First-principles data

titanium disilicide (Cmcm), bound O–vacancy pair, with the vacancy on the Ti site,, O coordination: 3 Si, incl. E_f(V_Ti) vs. elemental Ti, O source: H2O, H2 released
functional: PBEsol on rescaled r2SCAN geometries
remark: not checked against measurements
E_sol (no ZPE): 3.84 eV
dissolution energy with r2SCAN zero-point correction: 3.62 eV